Formula, Symmetry, Case, Theory, Remark, Result
Ta2Nb2V3C7, "R-3m, No. 166", -, PET-OMat-S (machine-learned potential), -, G_VRH 178.9 GPa; Hill Young's modulus EH 444.3 GPa; single-crystal elastic constant C11 518.0 GPa; single-crystal elastic constant C12 166.9 GPa; single-crystal elastic constant C13 181.9 GPa; single-crystal elastic constant C33 485.8 GPa
Rh3Cu, "C2/m, No. 12", "neutral O interstitial (O_i), 32-atom cell, Cu-rich", optPBE-vdW, doubtful: it includes the strain energy of another functional's geometry, formation enthalpy 1.2 eV
Cs3SnPSe7, "P-1, No. 2", "neutral missing Se atom (V_Se) (site 4 of 7), 24-atom cell, from the pure elements", DFT (LDA), doubtful: it includes the strain energy of another functional's geometry, formation enthalpy 0.7 eV
beta-Nb2C, "P-31m, No. 162", "Sc-on-Nb substitution (Sc_Nb), 1 in 18", DFT-HSE06, -, density of states N(E) averaged over approximately EF ± 0.4 eV 0.397 states/eV per atom
SrPb2Te3, "P-3m1, No. 164", "(10-10) face, 11.9 Å film", HISS, -, IP 5.4 eV
Sn4Bi2P, "R-3m, No. 166", -, vdW-DF-cx, without LO-TO splitting, top zone-centre optical mode 182 cm-1
TaMo7, "P4/mmm, No. 123", -, DFT-r2SCAN, -, length of lattice vector a 4.475 angstrom; cell parameter along the c axis 6.348 angstrom
SrPd4Ag, "F-43m, No. 216", "Ba-on-Sr substitution (Ba_Sr), 1 in 4", r2SCAN+SOC, -, density of states N(E) averaged over approximately EF ± 0.4 eV 0.587 states/eV per atom
NiAuIn4, "P4/mmm, No. 123", -, r2SCAN+SOC, -, density of states N(E) averaged over approximately EF ± 0.4 eV 0.374 states/eV per atom
Ag3SbF12, "P-1, No. 2", "neutral missing F atom (V_F) (site 4 of 6), 32-atom cell, from the pure elements", DFT (LDA), doubtful: it includes the strain energy of another functional's geometry, formation enthalpy 2.1 eV
Sc2SeS, R3m, -, DFT-PBEsol, -, formation energy per atom -1.9 eV atom⁻¹
BaCuAlSi2, I-4m2, "Sn substituting for Si, 1 in 10", DFT-PBEsol, -, density of states N(E) averaged over approximately EF ± 0.4 eV 0.275 states/eV per atom
CdHg6SeTeS5, "Cm, No. 8", -, CAM-B3LYP, -, "E_mix (ref. CdHg6SeTe6 and CdHg6SeS6, both Imm2) 10.67 meV per atom"
CdSbO2Cl, "P2_1/m, No. 11", "(010) face, 12.0 Å film", DFT-r2SCAN, -, IP 6.1 eV
Ca2SnSe4, "Cmmm, No. 65", "neutral missing Se atom (V_Se) (4-fold site), 28-atom cell, from the pure elements", DFT-HSE06, doubtful: it includes the strain energy of another functional's geometry, formation enthalpy 1.5 eV
In2B5N7, "Cm, No. 8", "Ga-on-B substitution (Ga_B) (site 4 of 5), 1 in 15", TM, -, computed largest gap near EF 0.695 eV; computed HOMO-LUMO gap 0.695 eV
WPt2Cu, "P4/mmm, No. 123", "(110) face, 3.9 Å film", PET-MAD-S 1.6 (machine-learned potential), -, specific surface energy 2.5 J m-2
HoMn2Si2, "I4/mmm, No. 139", "(100) face, 3.8 Å film", DFT-PBEsol, -, magnetic moment per atom 1.9 μB per atom
HfTiTaPd, "P4mm, No. 99", "(110) face, 11.4 Å film", DFT-r2SCAN, -, specific surface energy 2.1 J m-2
BaPb2Nb2O8, "R3m, No. 160", -, MACE-MPA-0 (machine-learned potential), -, formation energy per atom -2.4 eV atom⁻¹
NbIrCo4, F-43m, "Ni substituting for Co, 1 in 16", DFT (LDA), doubtful: it includes the strain energy of another functional's geometry, energy of substitution -0.1 eV
K2Na2PdPtAs4, "C2/m, No. 12", -, DFT-PBEsol, -, cell volume per atom 24 Å^3/atom
Hf3Zr2C2N3, "Cm, No. 8", "Cl-on-C substitution (Cl_C) (next to 3 Hf and 3 Zr), 1 in 6", HSE12, -, density of states N(E) averaged over approximately EF ± 0.4 eV 0.213 states/eV per atom
FePtPdNi, R3m, "(11-20) surface, 8.0 Å film", DFT-PBEsol, -, density of states N(E) averaged over approximately EF ± 0.2 eV 1.248 states/eV per atom; near-EF spin polarization -62.32 %; maximum spin magnetic moment on a single atom 3.121 Bohr magnetons